* dissociation of adsorbed SiHSiH into 2 adsorbed SiH on Ru(101̄1): harmonic transition-state theory on optB88-vdW//rev-vdW-DF2 (remark: the same calculation in rev-vdW-DF2 missed its lab check on barriers; an adsorbate has partly split) log₁₀ of the forward rate constant kf (s⁻¹) at 200 °C 5.5, log₁₀ of the forward rate constant kf (s⁻¹) at 300 °C 6.8, log₁₀ of the forward rate constant kf (s⁻¹) at 400 °C 7.7